Computed values

| Formula | Symmetry | Functional | Result | experimental value |
|---|---|---|---|---|
| Cs₂HfSe₃ | Cmcm | r²SCAN | density 5.01 g/cm³; cohesive energy 4.18 eV/atom | - |
| Ir2F9 | P1 | r²SCAN | density 6.10 g/cm³; energy above competing phases 35 meV/atom; cohesive energy 3.58 eV/atom; states at Fermi level 0.26 per eV per atom | - |
| zinc silicon diphosphide (ZnSiP₂) | P4̄m2 | r2SCAN+rVV10 | density 3.45 g/cm³; energy above competing phases 47 meV/atom; cohesive energy 3.75 eV/atom | ZnSiP2 (I-42d): density = 3.39 g/cm³ (X-ray) |
| LaMn₂Ni₃ | P6/mmm | r²SCAN | density 7.52 g/cm³; energy above competing phases 39 meV/atom; cohesive energy 4.30 eV/atom; states at Fermi level 0.50 per eV per atom | - |
| Ca₂BC₂N₂(CN) | Cm | r²SCAN | density 1.99 g/cm³; energy above competing phases 541 meV/atom; cohesive energy 5.65 eV/atom | - |
| G-phase Ti₆Ni₇Al₁₆ | - | r²SCAN | density 4.65 g/cm³; energy above competing phases -29 meV/atom; cohesive energy 4.68 eV/atom; states at Fermi level 0.35 per eV per atom | - |
| Cs2Au3S2F | R-3m | PBE | density 5.93 g/cm³; energy above competing phases 130 meV/atom; cohesive energy 3.15 eV/atom | - |
| CuMnCl₄ | I4̄ | r²SCAN | density 2.64 g/cm³; energy above competing phases 64 meV/atom; cohesive energy 3.17 eV/atom | - |
| samarium dihydride (SmH₂) | Fm3̄m | r²SCAN | density 6.53 g/cm³; states at Fermi level 0.23 per eV per atom | density = 6.52 g/cm³ |
| NaBH4 | P63mc | r²SCAN | density 1.06 g/cm³; energy above competing phases 13 meV/atom; cohesive energy 3.14 eV/atom | NaBH4 (Fm-3m): density = 1.08 g/cm³ |
| HfSb2 | P4/nmm | r²SCAN | density 9.64 g/cm³; energy above competing phases 69 meV/atom; cohesive energy 4.22 eV/atom; states at Fermi level 0.37 per eV per atom | - |
| TlCdCl3 | Pnma | r2SCAN+rVV10 | density 5.46 g/cm³; energy above competing phases -30 meV/atom; cohesive energy 2.90 eV/atom | TlCdCl3 (phase not stated): density = 5.31 g/cm³ |